## Rh$_{2}$Cs$_{3}$H$_{9}$ in P6$_{3}$/mmc, #194
r2SCAN results
hole mass (in the ab plane): 25 m_e
hole mass (along c): 16 m_e

## Sc2VRu3 in Cmmm
r2SCAN results
volume: 15 Å³/atom

## Sn$_{2}$Ga$_{2}$Ba$_{3}$ in Immm, #71
r2SCAN results
states at Fermi level with spin-orbit coupling: 0.32 per eV per atom

## Mg2Cu3Al in P63/mmc
r2SCAN results
reflectance (450 nm): 70 %
reflectance (550 nm): 71 %
reflectance (633 nm): 64 %
reflectance (650 nm): 64 %

## Pd2Pt2Cu in Immm
r2SCAN results
absorption of a small sphere in water (400 to 700 nm): 14 μm²/μm³
absorption of a small sphere in water (700 to 1350 nm): 2.5 μm²/μm³

## VMgF$_{5}$ in P2$_{1}$/c, #14
r2SCAN+U results
volume: 12 Å³/atom

## Ba4Ge2Bi5 in P2/m
r2SCAN+rVV10 results
interband ε2 (3 eV): 9.8
interband ε2 (5 eV): 6.1

## Sr$_{2}$GeTe$_{4}$ in P2$_{1}$/m, #11
r2SCAN+rVV10 results
mean electron mass: 0.44 m_e

## ZnRu in P4/nmm, #129
r2SCAN results
colour CIELAB (L*): 84
colour CIELAB (a*): 1
colour CIELAB (b*): -2
colour CIELAB (C*): 2

## Lu2CAt2 in P-3m1
r2SCAN+rVV10 results
calculated band gap: 0.2 eV

## CaIr2As2 in P4/nmm
r2SCAN results
reflectance (450 nm): 40 %
reflectance (550 nm): 51 %
reflectance (633 nm): 54 %
reflectance (650 nm): 54 %

## orthorhombic perovskite potassium manganese trifluoride in Pnma, #62
r2SCAN+U results
hole mass (along a): 12 m_e
hole mass (along c): 12 m_e
hole mass (along b): 12 m_e